According to transition-state theory on rev-vdW-DF2//r²SCAN+rVV10, MoOF4 adsorbed on a full inhibitor layer of acetic acid (bound by AcOH → C2H3O* + O* + ½ H2; 3.9 per nm²) on Mo(110) (clean surface) (1.54 nm² cell) (remark: not checked against measurements; with estimated vibrations) has a Arrhenius activation energy of molecular desorption (400 °C) of 1.25 eV, a log10 of the rate constant of molecular desorption in s⁻¹ (250 °C) of 5.1, a log10 of the rate constant of molecular desorption in s⁻¹ (400 °C) of 7.9 and a log10 of the rate constant of molecular desorption in s⁻¹ (550 °C) of 9.5. At the r²SCAN+rVV10 level, the reaction HfCp(NMe2)3 → C11H22HfN3* + H* (by C-H scission; HfCp(NMe2)3 = (cyclopentadienyl)tris(dimethylamido)hafnium) at a full inhibitor layer of butyl(dimethylamino)dimethylsilane (bound by SiMe2(nBu)(NMe2) → SiC8H20N* + ½ H2; 1.9 per nm²) on bare Ru(0001) (1.57 nm² cell) (remark: the inhibitors move aside, over an unknown barrier) shows a reacting C-H distance at the transition state of 1.88 Å, a reacting H-Ru distance at the transition state of 3.75 Å and a reacting C-Ru distance at the transition state of 3.85 Å. At the transition-state theory on optB88-vdW//r²SCAN+rVV10 level, (cyclopentadienyl)trimethoxohafnium adsorbed on a full inhibitor layer of aniline (bound by aniline → C6H6N* + ½ H2; 5.4 per nm²), less one molecule per cell, on Cu(111) (clean surface) (1.48 nm² cell, gas at 10 Pa) (remark: not checked against measurements; with estimated vibrations) shows a log10 of the equilibrium fractional coverage by the intact molecule, ignoring reactions (250 °C) of -8.2. At the transition-state theory on r²SCAN+rVV10 level, MoOCl4 adsorbed on bare (100) face of TiC (1.21 nm² cell) (remark: not checked against measurements) shows a Arrhenius activation energy of molecular desorption (250 °C) of 3.75 eV, a log10 of the prefactor of molecular desorption in s⁻¹ (250 °C) of 18.8, a log10 of the rate constant of molecular desorption in s⁻¹ (150 °C) of -26.0, a log10 of the rate constant of molecular desorption in s⁻¹ (250 °C) of -17.4, a log10 of the rate constant of molecular desorption in s⁻¹ (350 °C) of -11.6 and a log10 of the rate constant of molecular desorption in s⁻¹ (450 °C) of -7.4. At the transition-state theory on HSE06-D3(BJ)//r²SCAN+rVV10 level, diethylzinc adsorbed on a full inhibitor layer of butanethiol (bound by BuSH + OH* → C4H9S* + H2O; 3.3 per nm²), less one molecule per cell, on a-HfO2 with an OH site density of 6.7 sites/nm² (1.19 nm² cell, gas at 10 Pa) (remark: not checked against measurements; one patch of a glass that a learned potential made; with estimated vibrations) shows a log10 of the equilibrium fractional coverage by the intact molecule, ignoring reactions (250 °C) of -6.2. According to rev-vdW-DF2//r²SCAN+rVV10, the reaction [C4H9O3P]H* + MoCl5 → [C4H9O3P]MoCl4* + HCl at a full inhibitor layer of butylphosphonic acid (bound by BuPO3H2 → PC4H10O3* + H*; 2.8 per nm²) on wurtzite CoO(0001) with 5.7 bridging OH per nm² (a model of cobalt's native oxide) (1.40 nm² cell) (remark: not checked against measurements; an unconfirmed saddle; its electronic state is in doubt; this method nearly closes the oxide's gap) has a transition-state energy (relative to the separated reactants) of -1.00 eV and an activation barrier (from the adsorbed state) of 0.63 eV. At the transition-state theory on r²SCAN+rVV10 level, the reaction MoCl5 → MoCl4* + Cl* at a full inhibitor layer of imidazole (bound by imidazole → C3H3N2* + ½ H2; 3.9 per nm²) on bare (100) face of TiN (1.78 nm² cell, gas at 10 Pa) (remark: not checked against measurements; from a constrained structure, not a true saddle; other bonds change too; the product can fall back, so it assumes a further step that takes 1 s; with estimated vibrations) shows a log10 of the net rate per site in s⁻¹, ignoring competing reactions (250 °C) of 4.1, a log10 of the net rate per site in s⁻¹, ignoring competing reactions (400 °C) of 1.3 and a log10 of the net rate per site in s⁻¹, ignoring competing reactions (550 °C) of -1.6. At the optB88-vdW//r²SCAN+rVV10 level, the reaction [C6H6N]* + Ru(tmm)(CO)3 → [C6H6N]Ru(tmm)(CO)2* + CO (Ru(tmm)(CO)3 = tricarbonyl(trimethylenemethane)ruthenium) at a full inhibitor layer of aniline (bound by aniline → C6H6N* + ½ H2; 3.0 per nm²) on Rh(111) (clean surface) (0.99 nm² cell) (remark: not checked against measurements; its electronic state is in doubt; r2SCAN+rVV10's magnetism here may be an artefact) shows a reaction energy (from the separated reactants to the adsorbed products) of -0.02 eV and a reaction energy (from the separated reactants to the separated products) of 0.39 eV. According to ωB97M-V//r²SCAN+rVV10, H2 adsorbed on amorphous Al2O3 with 7.2 OH per nm², carrying the product of O-H* + RuCp2 → O-Ru(C5H5)* + CpH (1.11 nm² cell) (remark: not checked against measurements; a bond of the adsorbed molecule is much longer than in the gas; one patch of a glass that a learned potential made; the slab has a lower form) has a molecular adsorption energy (negative if bound) of -0.19 eV. According to r²SCAN+rVV10, the reaction O-H* + Ru(EtCp)2 → O-Ru(EtCp)* + EtCpH (Ru(EtCp)2 = bis(ethylcyclopentadienyl)ruthenium) at a full inhibitor layer of (dimethylamino)dimethyl(octyl)silane (bound by SiMe2(nOct)(NMe2) + H* → SiC10H23* + C2H7N; 2.8 per nm²), less one molecule per cell, on amorphous SiO2 with 4.1 OH per nm² (1.45 nm² cell) (remark: an unconfirmed saddle; one patch of a glass that a learned potential made; the reference layer relaxed to a lower form; the slab has a lower form) has a Bader charge of the reacting O atom at the transition state of -1.55 e, a Bader charge of the reacting H atom at the transition state of 0.12 e, a Bader charge of the reacting Ru atom at the transition state of 0.80 e and a Bader charge of the reacting C atom at the transition state of -0.05 e. According to transition-state theory on optB88-vdW//r²SCAN+rVV10 (no better than guessing on published processes), the initial uptake of RuO4 with no inhibitor on Cu(100), with half a layer of Cl in fourfold hollows (c(2×2)) versus amorphous SiO2 with 4.1 OH per nm² (precursor at 10 Pa) (remark: r2SCAN+rVV10 missed its lab check on sticking probabilities; first steps on ideal surfaces, not a film's selectivity; one patch of a glass that a learned potential made; the limits are for a further step that takes 1 s or no time; the slab has a lower form; this approach missed its lab check on selectivity; uptake on Cl-covered Cu is rough) has a lower limit of log10 of the uptake rate on Cl-covered Cu over that on SiO2 (150 °C) of -5.7, a lower limit of log10 of the uptake rate on Cl-covered Cu over that on SiO2 (250 °C) of -6.2, a lower limit of log10 of the uptake rate on Cl-covered Cu over that on SiO2 (350 °C) of -7.2, a upper limit of log10 of the uptake rate on Cl-covered Cu over that on SiO2 (150 °C) of 12.7, a upper limit of log10 of the uptake rate on Cl-covered Cu over that on SiO2 (250 °C) of 12.5 and a upper limit of log10 of the uptake rate on Cl-covered Cu over that on SiO2 (350 °C) of 12.3. At the transition-state theory on optB88-vdW//r²SCAN+rVV10 level, the reaction C4H7O* + H2 → butanal + H* at a full inhibitor layer of butanal (bound by butanal → C4H7O* + ½ H2; 6.1 per nm²) on bare Co(0001) (1.47 nm² cell, gas at 10 Pa) (remark: r2SCAN+rVV10 missed its lab check on layers' densities and losses; a higher saddle may lie on the way; an upper limit; the reference surface relaxed to a lower form; the surface rearranged as it relaxed) shows a log10 of the reaction probability per collision (250 °C) of -4.9. At the transition-state theory on r²SCAN+rVV10 level, the reaction Mo(CO)6 → Mo(CO)5* + CO* at a full inhibitor layer of aniline (bound by aniline → C6H6N* + ½ H2; 2.7 per nm²) on W(110) (clean surface) (1.48 nm² cell, gas at 10 Pa) (remark: not checked against measurements; from a constrained structure, not a true saddle; the top may be a constrained point on the way into the layer; with estimated vibrations) shows a log10 of the net rate per site in s⁻¹, ignoring competing reactions (150 °C) of -1.0, a log10 of the net rate per site in s⁻¹, ignoring competing reactions (250 °C) of -1.3 and a log10 of the net rate per site in s⁻¹, ignoring competing reactions (350 °C) of -1.5. At the optB88-vdW//r²SCAN+rVV10 level, the reaction [C6H5N]H* + MoO2Cl2 → [C6H5N]MoOCl2(OH)* at a full inhibitor layer of aniline (bound by aniline → C6H6N* + H*; 3.6 per nm²) on bare Si-Co-Si-terminated CoSi2(111) surface (1.10 nm² cell) (remark: not checked against measurements; an unconfirmed saddle) shows a transition-state energy (relative to the separated reactants) of 0.91 eV and an activation barrier (from the adsorbed state) of 1.65 eV. At the r²SCAN+rVV10 level, the reaction Si3H8 → SiH2(SiH3)* + SiH3* on buckled-dimer p(2×2) phase of the clean (100) face of germanium (1.28 nm² cell) shows a length of the new Si-Ge bond in the product (shorter of two) of 2.37 Å and a length of the new Si-Ge bond in the product (longer of two) of 2.40 Å. At the optB88-vdW//r²SCAN+rVV10 level, the reaction MoCl5 → MoCl4* + Cl* at a full inhibitor layer of pyridine (bound by pyridine → C5H4N* + ½ H2; 4.2 per nm²), less one molecule per cell, on Pt(111) (clean surface) (1.67 nm² cell) (remark: not checked against measurements; an unconfirmed saddle; the inhibitors move aside, over an unknown barrier) shows a transition-state energy (relative to the separated reactants) of -1.73 eV, an activation barrier (from the adsorbed state) of 0.03 eV and a shift of the transition-state energy by the inhibitor (inhibited less uninhibited surface, each at its best site) of 0.61 eV. According to transition-state theory on ωB97M-V//r²SCAN+rVV10, the reaction O-H* + HfCl4 → O-HfCl3* + HCl on GaN(0001) with every outermost Ga atom capped, 75% by OH and 25% by H2O (1.05 nm² cell, gas at 10 Pa) (remark: r2SCAN+rVV10 missed its lab check on sticking probabilities; a lower path may exist; includes a surface proton's move; other bonds change too; the polar slab has an unscreened field; the slab has a lower form) has a log10 of the net rate per site in s⁻¹, ignoring competing reactions (150 °C) of 4.2, a log10 of the net rate per site in s⁻¹, ignoring competing reactions (250 °C) of 4.1, a log10 of the net rate per site in s⁻¹, ignoring competing reactions (350 °C) of 4.1 and a log10 of the net rate per site in s⁻¹, ignoring competing reactions (450 °C) of 4.0. According to transition-state theory on optB88-vdW//r²SCAN+rVV10, bis(ethylcyclopentadienyl)ruthenium adsorbed on a full inhibitor layer of aniline (bound by aniline + OH* → C6H6N* + H2O; 2.7 per nm²) on amorphous MoO3 with an OH density of 4.1 nm⁻², as a model of native Mo oxide (1.46 nm² cell, gas at 10 Pa) (remark: not checked against measurements; one patch of a glass that a learned potential made; with estimated vibrations) has a log10 of the equilibrium fractional coverage by the intact molecule, ignoring reactions (250 °C) of -2.9. At the transition-state theory on optB88-vdW//r²SCAN+rVV10 level, the reaction N-H* + Ru(EtCp)(NC4H4) → N-Ru(NC4H4)* + EtCpH (Ru(EtCp)(NC4H4) = (ethylcyclopentadienyl)(pyrrolyl)ruthenium) on amorphous Si3N4 with 4.3 NH2 and 4.3 NH per nm² (1.16 nm² cell, gas at 10 Pa) (remark: r2SCAN+rVV10 missed its lab check on sticking probabilities; its edge-sharing tetrahedra may be unusually reactive; one patch of a glass that a learned potential made; the slab has a lower form) shows a log10 of the rate constant of the reaction from the adsorbed state in s⁻¹ (250 °C) of -3.6. According to r²SCAN+rVV10, the reaction Hf(NMe2)4 → C8H23HfN4* + H* (by C-H scission; Hf(NMe2)4 = tetrakis(dimethylamido)hafnium) at a full inhibitor layer of butanethiol (bound by BuSH + OH* → C4H9S* + H2O; 3.8 per nm²) on disordered RuO2 layer on Ru(0001), with 3.8 OH per nm² (a model of ruthenium's native oxide) (1.57 nm² cell) (remark: an unconfirmed saddle; its electronic state is in doubt; one patch of a glass that a learned potential made) has a reacting H-O distance at the transition state of 1.22 Å, a reacting C-H distance at the transition state of 1.44 Å and a reacting C-Ru distance at the transition state of 3.45 Å. At the transition-state theory on HSE06-D3(BJ)//r²SCAN+rVV10 level, the reaction O-H* + HfCp(NMe2)3 → O-Hf(C5H5)(NMe2)2* + HNMe2 (HfCp(NMe2)3 = (cyclopentadienyl)tris(dimethylamido)hafnium) on hydroxylated rutile SnO2(110), with 4.7 terminal OH and 4.7 bridging OH per nm² (1.29 nm² cell, gas at 10 Pa) (remark: r2SCAN+rVV10 missed its lab check on sticking probabilities; an electron probably moves on adsorption; an upper limit; no saddle was found; sensitive to the slab's thickness) shows a log10 of the net rate per site in s⁻¹, ignoring competing reactions (150 °C) of 4.1, a log10 of the net rate per site in s⁻¹, ignoring competing reactions (250 °C) of 4.1, a log10 of the net rate per site in s⁻¹, ignoring competing reactions (350 °C) of 4.0 and a log10 of the net rate per site in s⁻¹, ignoring competing reactions (450 °C) of 4.0. At the rev-vdW-DF2//r²SCAN+rVV10 level, HfCl4 adsorbed on a full inhibitor layer of butanethiol (bound by BuSH → C4H9S* + ½ H2; 6.5 per nm²), less one molecule per cell, on bare (110) face of NiAl (0.92 nm² cell) (remark: not checked against measurements; the reference layer relaxed to a lower form) shows a molecular adsorption energy (negative if bound) of -0.35 eV. According to transition-state theory on rev-vdW-DF2//r²SCAN+rVV10, the reaction Ru(C5H5)Et(CO)* + H2 → Ru(C5H5)Et(CO)(H2) (which leaves the surface, with the co-reactant's H-H bond parted) on AlN(0001), with NH2 on three in four of the top Al atoms and NH3 on the rest, carrying the product of RuCpEt(CO)2 → Ru(C5H5)Et(CO)* + CO (1.00 nm² cell, gas at 10 Pa) (remark: not checked against measurements; the polar slab has an unscreened field; the precursor's own reaction is doubtful) has a log10 of the net rate per site in s⁻¹, ignoring competing reactions (150 °C) of -2.2, a log10 of the net rate per site in s⁻¹, ignoring competing reactions (250 °C) of -0.8, a log10 of the net rate per site in s⁻¹, ignoring competing reactions (350 °C) of 0.2 and a log10 of the net rate per site in s⁻¹, ignoring competing reactions (450 °C) of 0.9. According to rev-vdW-DF2//r²SCAN+rVV10, the reaction MoOCl4 → MoCl4* + O* on hydrogen-passivated Si0.5Ge0.5(100)-(2×1) surface with a single H on every dimer atom (1.22 nm² cell) (remark: r2SCAN+rVV10 missed its lab check on barriers; a higher saddle may lie on the way; an electron probably moves on adsorption; one random arrangement of the alloy; other bonds change too) has an activation barrier (from the adsorbed state) of 1.03 eV. At the transition-state theory on rev-vdW-DF2//r²SCAN+rVV10 level, (cyclopentadienyl)tris(dimethylamido)hafnium adsorbed on Si(100)-(2×1) with one Si–NH2 and one Si–H per dimer and all Si–NH2 sites along the same edge of the row (1.18 nm² cell) (remark: not checked against measurements) shows a log10 of the rate constant of molecular desorption in s⁻¹ (150 °C) of 12.7. According to r²SCAN+rVV10, the reaction HfCp(NMe2)3 → C11H22HfN3* + H* (by C-H scission, on the surface's metal atoms; HfCp(NMe2)3 = (cyclopentadienyl)tris(dimethylamido)hafnium) on clean distorted cubic-phase TaN(100) (1.54 nm² cell) (remark: a structure isn't fully relaxed; the ideal slab's distortion is peculiar to this cell) has a Bader charge of the reacting Ta atom at the transition state of 1.87 e, a Bader charge of the reacting C atom at the transition state of 0.12 e and a Bader charge of the reacting H atom at the transition state of -0.21 e.